Relaxed structures from a DFT study of Cd on Si's site at the 90° Shockley partial in Si (Fd-3m)

They can include metastable forms and reference structures, such as a clean host or a free molecule. Learned potentials proposed many of the starting structures, and made any amorphous part.

The defect in the dipole's cell (CdSi575, charge -2), relaxed in r2SCAN:
576
Lattice="18.8602 -18.9094 0.0129 21.0645 18.9094 -0.0214 0 0 15.3992" pbc="T T T"
Si 19.633 -16.15 0.019
Si 21.822 -15.347 0.021
Si 15.056 -13.012 0.011
Si 21.734 -12.99 0.014
Si 17.277 -12.212 0.016
Si 23.919 -12.159 0.012
Si 10.547 -9.869 0.017
Si 17.256 -9.845 0.012
Si 23.898 -9.817 0.008
Si 19.481 -9.056 0.011
Si 19.519 -6.695 0.01
Si 26.134 -6.69 -0.001
Si 8.26 -5.881 0.01
Si 15.069 -5.898 0.004
Si 21.747 -5.902 0.006
Si 28.346 -5.917 0.023
Si 34.828 -3.67 0.003
Si 28.411 -3.569 0.031
Si 15.171 -3.533 0.004
Si 21.862 -3.542 0.005
Si 3.678 -2.753 0.021
Si 17.444 -2.758 0.003
Si 17.746 -0.41 0.011
Si 1.081 0.397 0.032
Si 20.265 2.744 0.004
Si 33.971 2.664 -0.01
Si 7.338 2.793 0.002
Si 13.745 2.893 0.016
Si 22.514 3.543 0.003
Si 36.183 3.526 0
Si 15.955 3.602 0.006
Si 16.016 5.937 0.009
Si 22.62 5.902 0.003
Si 29.334 5.873 0.046
Si 31.599 6.64 -0.003
Si 18.228 6.704 0.003
Si 24.862 6.682 0.006
Si 18.25 9.049 0.006
Si 24.893 9.049 0.003
Si 11.642 9.064 -0.009
Si 13.847 9.829 0.025
Si 20.456 9.847 -0.001
Si 27.126 9.84 0.015
Si 20.421 12.203 -0.002
Si 27.101 12.213 0.002
Si 16.028 12.915 -0.001
Si 22.629 12.997 -0.004
Si 22.535 15.356 -0.005
Si 18.11 16.133 -0.004
Si 3.346 -0.394 0.082
Si 7.63 0.43 0.072
Si 29.301 3.503 0.055
Si 13.822 12.162 0.058
Si 30.62 -2.815 0.184
Si 13.35 0.61 0.262
Si 31.183 -0.597 0.813
Si 11.136 0.617 1.255
Si 33.373 -0.629 1.721
Si 11.723 -3.424 1.805
Si 10.577 2.868 1.76
Si 16.309 -16.151 1.936
Si 18.511 -15.349 1.944
Si 18.416 -12.992 1.938
Si 25.022 -12.957 1.923
Si 13.886 -12.263 1.936
Si 20.623 -12.199 1.937
Si 13.888 -9.869 1.928
Si 20.595 -9.843 1.932
Si 27.186 -9.816 1.907
Si 16.128 -9.066 1.938
Si 29.404 -9.09 1.927
Si 9.43 -9.038 1.943
Si 22.802 -9.041 1.933
Si 29.404 -6.77 1.934
Si 16.167 -6.69 1.94
Si 22.835 -6.691 1.931
Si 9.436 -6.635 1.931
Si 18.413 -5.909 1.936
Si 25.05 -5.905 1.924
Si 11.688 -5.823 1.869
Si 25.146 -3.553 1.923
Si 18.523 -3.546 1.937
Si 33.766 -2.922 1.944
Si 20.774 -2.752 1.925
Si 14.06 -2.703 1.907
Si 21.059 -0.401 1.906
Si 27.633 -0.425 1.878
Si 23.333 0.388 1.85
Si 37.718 0.401 1.921
Si 23.624 2.741 1.917
Si 4.072 2.763 1.935
Si 16.97 2.752 1.935
Si 32.718 3.365 1.919
Si 19.196 3.541 1.93
Si 25.913 3.492 1.912
Si 6.224 3.61 1.906
Si 12.712 3.729 1.921
Si 32.713 5.786 1.916
Si 19.299 5.896 1.928
Si 25.987 5.872 1.921
Si 12.734 6.037 1.931
Si 14.95 6.737 1.934
Si 21.522 6.696 1.926
Si 8.34 6.771 1.862
Si 14.952 9.065 1.946
Si 21.556 9.056 1.927
Si 28.258 9.057 1.949
Si 17.157 9.835 1.934
Si 23.78 9.85 1.925
Si 17.122 12.173 1.937
Si 23.755 12.214 1.925
Si 19.31 12.986 1.925
Si 25.977 13.016 1.927
Si 19.215 15.337 1.919
Si 21.398 16.145 1.92
Si 21.087 18.505 1.932
Si 31.6 -6.015 2.032
Si 4.833 -3.528 1.95
Si 27.362 -2.779 1.952
Si 7.058 -2.703 1.957
Si 14.532 -0.375 2.006
Si 4.479 0.417 2.002
Si 16.75 0.398 1.957
Si 30.368 2.64 2.016
Si 28.236 6.67 1.973
Si 31.582 -3.692 2.096
Si 6.792 -0.336 2.107
Si 29.816 0.334 2.388
Si 11.236 -0.342 3.462
Si 34.289 0.328 3.702
Si 9.467 3.686 3.695
Si 26.088 -9.064 3.839
Si 12.774 -9.034 3.845
Si 26.094 -6.736 3.849
Si 12.792 -6.634 3.824
Si 21.852 -3.549 3.849
Si 24.078 -2.756 3.844
Si 10.662 -2.648 3.753
Si 24.299 -0.401 3.819
Si 36.589 -0.417 3.8
Si 26.519 0.368 3.767
Si 33.979 2.695 3.823
Si 13.685 2.781 3.826
Si 22.523 3.538 3.841
Si 36.201 3.526 3.836
Si 22.628 5.903 3.846
Si 9.449 6.01 3.764
Si 24.873 6.687 3.841
Si 24.909 9.065 3.845
Si 22.62 12.988 3.847
Si 22.52 15.344 3.844
Si 18.113 16.141 3.845
Si 19.64 -16.145 3.87
Si 21.827 -15.341 3.871
Si 15.057 -13.016 3.857
Si 21.73 -12.991 3.862
Si 17.281 -12.217 3.861
Si 23.923 -12.192 3.858
Si 10.545 -9.874 3.862
Si 17.258 -9.852 3.858
Si 23.889 -9.848 3.855
Si 19.483 -9.062 3.857
Si 19.52 -6.702 3.855
Si 28.31 -6.03 3.854
Si 15.054 -5.873 3.862
Si 21.744 -5.905 3.854
Si 8.323 -5.8 3.865
Si 28.332 -3.721 3.864
Si 34.827 -3.63 3.891
Si 15.13 -3.496 3.868
Si 8.312 -3.386 3.855
Si 3.655 -2.76 3.866
Si 17.423 -2.746 3.863
Si 3.337 -0.4 3.874
Si 17.726 -0.397 3.916
Si 1.106 0.407 3.852
Si 13.434 0.423 3.899
Si 19.996 0.392 3.862
Si 20.273 2.743 3.852
Si 26.988 2.701 3.872
Si 7.294 2.895 3.857
Si 15.903 3.549 3.855
Si 29.348 5.831 3.913
Si 15.993 5.901 3.858
Si 31.604 6.63 3.85
Si 18.21 6.68 3.853
Si 11.642 6.774 3.852
Si 18.24 9.028 3.853
Si 11.638 9.094 3.859
Si 13.859 9.809 3.883
Si 20.446 9.836 3.852
Si 27.143 9.881 3.861
Si 13.845 12.129 3.917
Si 20.414 12.192 3.85
Si 27.142 12.268 3.851
Si 16.026 12.941 3.872
Si 30.464 -2.852 4.025
Si 29.322 3.431 3.967
Si 7.706 0.606 4.123
Si 29.876 -0.607 4.581
Si 9.91 0.609 5.123
Si 27.666 -0.61 5.542
Si 10.445 2.853 5.628
Si 11.713 -3.435 5.739
Si 33.422 -0.433 5.722
Si 37.707 0.393 5.718
Si 8.355 6.752 5.714
Si 16.292 -16.158 5.79
Si 18.5 -15.358 5.795
Si 18.407 -12.999 5.791
Si 25.021 -12.941 5.796
Si 13.933 -12.212 5.784
Si 20.616 -12.209 5.789
Si 20.583 -9.854 5.786
Si 13.911 -9.835 5.771
Si 27.193 -9.825 5.76
Si 16.146 -9.052 5.781
Si 22.791 -9.06 5.78
Si 29.399 -9.061 5.794
Si 9.429 -9.047 5.789
Si 16.179 -6.685 5.778
Si 22.814 -6.714 5.781
Si 29.396 -6.738 5.803
Si 9.434 -6.646 5.786
Si 31.602 -6 5.844
Si 18.423 -5.909 5.78
Si 25.024 -5.943 5.775
Si 11.682 -5.833 5.763
Si 18.533 -3.55 5.778
Si 25.084 -3.608 5.778
Si 4.818 -3.54 5.782
Si 27.291 -2.896 5.77
Si 20.782 -2.754 5.777
Si 33.705 -2.8 5.786
Si 7.03 -2.704 5.772
Si 14.021 -2.698 5.817
Si 21.057 -0.404 5.783
Si 4.324 0.412 5.824
Si 16.592 0.403 5.843
Si 23.288 0.404 5.76
Si 16.955 2.745 5.783
Si 4.076 2.775 5.784
Si 23.597 2.753 5.776
Si 19.19 3.531 5.773
Si 25.871 3.529 5.772
Si 32.854 3.5 5.786
Si 6.233 3.633 5.801
Si 12.659 3.582 5.754
Si 12.703 5.927 5.762
Si 19.296 5.889 5.775
Si 25.97 5.897 5.775
Si 32.777 5.876 5.774
Si 14.918 6.687 5.786
Si 21.521 6.686 5.771
Si 28.224 6.675 5.805
Si 14.94 9.024 5.802
Si 21.555 9.047 5.773
Si 28.254 9.06 5.785
Si 17.148 9.805 5.78
Si 23.778 9.838 5.77
Si 17.125 12.146 5.779
Si 23.75 12.203 5.769
Si 19.307 12.984 5.775
Si 25.967 13.009 5.77
Si 19.219 15.342 5.771
Si 21.406 16.147 5.771
Si 21.11 18.512 5.752
Si 31.574 -3.675 5.894
Si 6.531 -0.37 5.884
Si 14.27 -0.337 5.945
Si 30.625 2.684 5.885
Si 31.238 0.374 6.181
Si 9.816 -0.371 7.31
Si 26.725 0.339 7.531
Si 10.412 -2.679 7.596
Si 24.421 -0.406 7.632
Si 34.508 0.36 7.622
Si 9.464 3.677 7.588
Si 9.44 6 7.641
Si 19.635 -16.148 7.722
Si 21.824 -15.347 7.721
Si 15.062 -13.002 7.717
Si 21.734 -12.989 7.715
Si 17.284 -12.207 7.718
Si 23.919 -12.159 7.712
Si 10.547 -9.868 7.717
Si 17.257 -9.841 7.714
Si 23.897 -9.817 7.708
Si 12.782 -9.055 7.699
Si 19.482 -9.055 7.712
Si 26.104 -9.034 7.686
Si 12.814 -6.669 7.675
Si 19.516 -6.695 7.711
Si 26.127 -6.694 7.701
Si 8.26 -5.879 7.71
Si 15.069 -5.899 7.706
Si 21.743 -5.904 7.708
Si 28.34 -5.926 7.724
Si 28.383 -3.579 7.732
Si 34.808 -3.638 7.688
Si 8.188 -3.506 7.699
Si 15.171 -3.533 7.704
Si 21.85 -3.545 7.708
Si 3.681 -2.751 7.722
Si 17.444 -2.759 7.704
Si 24.082 -2.752 7.701
Si 17.741 -0.41 7.712
Si 36.724 -0.411 7.671
Si 1.094 0.4 7.733
Si 19.978 0.394 7.693
Si 20.259 2.743 7.702
Si 27.014 2.698 7.661
Si 34.003 2.698 7.721
Si 7.338 2.793 7.702
Si 13.745 2.892 7.716
Si 29.323 3.442 7.74
Si 22.505 3.543 7.7
Si 36.214 3.541 7.709
Si 15.955 3.599 7.707
Si 29.351 5.84 7.716
Si 16.016 5.934 7.712
Si 22.615 5.902 7.7
Si 31.605 6.639 7.701
Si 11.646 6.74 7.682
Si 18.229 6.699 7.702
Si 24.857 6.684 7.7
Si 18.252 9.043 7.704
Si 11.642 9.062 7.69
Si 24.89 9.051 7.7
Si 13.851 9.82 7.723
Si 20.457 9.845 7.699
Si 27.121 9.85 7.705
Si 20.424 12.201 7.698
Si 27.099 12.22 7.697
Si 16.022 12.935 7.69
Si 22.632 12.996 7.696
Si 22.539 15.355 7.695
Si 18.104 16.132 7.692
Si 3.355 -0.392 7.782
Si 7.633 0.431 7.773
Si 13.828 12.151 7.756
Si 30.6 -2.853 7.856
Si 13.352 0.609 7.963
Si 31.139 -0.604 8.351
Si 11.138 0.617 8.955
Si 33.336 -0.612 9.389
Si 11.724 -3.423 9.505
Si 10.578 2.868 9.46
Si 18.512 -15.349 9.648
Si 18.416 -12.992 9.641
Si 25.022 -12.957 9.623
Si 13.887 -12.26 9.642
Si 20.623 -12.199 9.638
Si 13.889 -9.867 9.632
Si 20.594 -9.843 9.634
Si 27.185 -9.817 9.607
Si 16.128 -9.065 9.641
Si 29.403 -9.094 9.626
Si 9.431 -9.036 9.642
Si 22.802 -9.041 9.635
Si 29.399 -6.775 9.634
Si 16.166 -6.69 9.642
Si 22.833 -6.691 9.632
Si 9.437 -6.633 9.63
Si 18.412 -5.91 9.638
Si 25.047 -5.905 9.626
Si 11.689 -5.822 9.569
Si 25.143 -3.553 9.628
Si 18.521 -3.547 9.641
Si 33.749 -2.907 9.632
Si 20.77 -2.754 9.632
Si 14.06 -2.702 9.608
Si 21.046 -0.403 9.614
Si 27.581 -0.416 9.555
Si 23.312 0.392 9.566
Si 37.721 0.4 9.616
Si 23.615 2.743 9.612
Si 4.072 2.763 9.636
Si 16.97 2.751 9.637
Si 32.72 3.375 9.642
Si 19.197 3.54 9.633
Si 25.899 3.501 9.604
Si 6.224 3.61 9.606
Si 12.713 3.729 9.621
Si 32.713 5.793 9.626
Si 19.3 5.894 9.629
Si 25.983 5.879 9.613
Si 12.734 6.036 9.631
Si 14.95 6.737 9.636
Si 21.523 6.695 9.627
Si 28.233 6.674 9.637
Si 8.34 6.77 9.562
Si 14.952 9.065 9.648
Si 21.557 9.055 9.627
Si 28.258 9.06 9.623
Si 17.157 9.833 9.625
Si 23.78 9.849 9.625
Si 17.123 12.172 9.621
Si 23.755 12.213 9.624
Si 19.31 12.985 9.623
Si 25.978 13.016 9.627
Si 19.213 15.337 9.617
Si 21.397 16.144 9.616
Si 21.089 18.504 9.623
Si 16.31 -16.151 9.65
Si 31.596 -6.021 9.718
Si 4.834 -3.528 9.65
Si 27.358 -2.775 9.66
Si 7.059 -2.703 9.657
Si 14.534 -0.375 9.709
Si 4.481 0.417 9.704
Si 16.752 0.397 9.662
Si 30.362 2.661 9.726
Si 31.575 -3.701 9.783
Si 6.794 -0.336 9.808
Si 29.76 0.351 9.942
Si 11.236 -0.342 11.163
Si 34.262 0.306 11.412
Si 9.467 3.686 11.395
Si 26.085 -9.068 11.539
Si 12.772 -9.031 11.548
Si 26.091 -6.741 11.549
Si 12.793 -6.633 11.525
Si 10.661 -2.648 11.454
Si 24.307 -0.394 11.522
Si 36.569 -0.418 11.477
Si 26.517 0.388 11.465
Si 13.687 2.781 11.527
Si 22.525 3.539 11.543
Si 36.178 3.516 11.544
Si 22.63 5.903 11.546
Si 9.448 6.01 11.464
Si 24.875 6.687 11.541
Si 18.239 9.031 11.55
Si 24.91 9.063 11.544
Si 20.413 12.192 11.549
Si 27.145 12.26 11.547
Si 22.619 12.987 11.547
Si 22.518 15.344 11.543
Si 18.109 16.143 11.538
Si 19.638 -16.148 11.572
Si 21.825 -15.343 11.572
Si 15.05 -13.022 11.563
Si 21.728 -12.993 11.563
Si 17.274 -12.222 11.563
Si 23.921 -12.194 11.558
Si 10.545 -9.873 11.563
Si 17.257 -9.855 11.56
Si 23.887 -9.852 11.556
Si 19.481 -9.064 11.558
Si 19.521 -6.703 11.557
Si 28.304 -6.036 11.553
Si 15.054 -5.872 11.564
Si 21.744 -5.904 11.556
Si 8.323 -5.801 11.564
Si 28.347 -3.728 11.559
Si 34.832 -3.651 11.568
Si 15.131 -3.496 11.57
Si 21.856 -3.549 11.552
Si 8.312 -3.387 11.555
Si 3.654 -2.762 11.566
Si 24.082 -2.752 11.55
Si 17.423 -2.746 11.567
Si 3.333 -0.402 11.573
Si 17.729 -0.397 11.623
Si 1.099 0.403 11.551
Si 13.434 0.424 11.601
Si 19.999 0.392 11.574
Si 20.276 2.743 11.554
Si 26.968 2.718 11.558
Si 33.953 2.675 11.552
Si 7.294 2.895 11.557
Si 29.273 3.512 11.635
Si 15.904 3.55 11.557
Si 15.993 5.903 11.559
Si 29.325 5.875 11.581
Si 31.596 6.635 11.555
Si 18.211 6.681 11.552
Si 11.641 6.774 11.552
Si 11.636 9.094 11.559
Si 13.854 9.82 11.581
Si 20.446 9.836 11.551
Si 27.148 9.871 11.553
Si 13.836 12.143 11.618
Si 16.027 12.928 11.553
Si 30.479 -2.861 11.702
Si 7.705 0.605 11.824
Si 29.928 -0.61 12.077
Si 9.909 0.609 12.824
Si 27.75 -0.614 13.173
Si 10.445 2.853 13.328
Si 11.713 -3.434 13.439
Si 33.469 -0.555 13.412
Si 37.685 0.385 13.412
Si 8.354 6.752 13.414
Si 21.094 18.511 13.447
Si 16.282 -16.164 13.49
Si 18.491 -15.363 13.494
Si 18.404 -13.004 13.491
Si 25.02 -12.942 13.496
Si 13.928 -12.203 13.484
Si 20.613 -12.21 13.489
Si 20.583 -9.855 13.486
Si 13.915 -9.83 13.47
Si 27.193 -9.824 13.46
Si 22.791 -9.059 13.48
Si 29.398 -9.059 13.494
Si 9.429 -9.046 13.49
Si 16.147 -9.047 13.481
Si 16.183 -6.681 13.478
Si 22.819 -6.713 13.481
Si 29.397 -6.736 13.501
Si 9.435 -6.645 13.486
Si 31.596 -5.974 13.548
Si 18.425 -5.905 13.48
Si 25.029 -5.937 13.474
Si 11.681 -5.831 13.463
Si 25.108 -3.602 13.476
Si 4.817 -3.546 13.481
Si 18.538 -3.548 13.478
Si 27.319 -2.885 13.464
Si 33.755 -2.863 13.485
Si 20.786 -2.751 13.478
Si 7.028 -2.706 13.471
Si 14.021 -2.696 13.518
Si 21.077 -0.403 13.49
Si 4.318 0.41 13.523
Si 16.593 0.404 13.545
Si 23.315 0.404 13.472
Si 16.958 2.746 13.483
Si 4.075 2.774 13.484
Si 23.605 2.755 13.476
Si 30.494 2.855 13.542
Si 19.193 3.535 13.475
Si 25.873 3.533 13.477
Si 32.78 3.492 13.482
Si 6.232 3.632 13.501
Si 12.659 3.584 13.454
Si 12.702 5.929 13.462
Si 19.299 5.893 13.476
Si 25.972 5.9 13.478
Si 32.778 5.868 13.473
Si 14.916 6.694 13.484
Si 21.525 6.687 13.472
Si 28.222 6.682 13.508
Si 14.935 9.033 13.501
Si 21.556 9.048 13.473
Si 28.254 9.062 13.486
Si 17.147 9.807 13.477
Si 23.781 9.837 13.472
Si 17.123 12.146 13.474
Si 23.75 12.202 13.469
Si 19.305 12.985 13.472
Si 25.97 13.001 13.47
Si 19.214 15.342 13.468
Si 21.401 16.147 13.468
Si 31.583 -3.646 13.603
Si 6.527 -0.371 13.583
Si 14.27 -0.336 13.646
Cd 31.2 0.492 13.94
Si 9.815 -0.372 15.009
Si 26.825 0.332 15.211
Si 10.41 -2.68 15.296
Si 24.489 -0.407 15.328
Si 34.496 0.324 15.302
Si 9.463 3.678 15.287
Si 9.44 6.001 15.341
Si 12.781 -9.053 15.396
Si 26.106 -9.031 15.385
Si 12.814 -6.669 15.374
Si 8.187 -3.508 15.398
Si 24.097 -2.746 15.394
Si 36.718 -0.411 15.379
Si 19.984 0.395 15.391
Si 27.027 2.702 15.365
Si 11.645 6.742 15.382
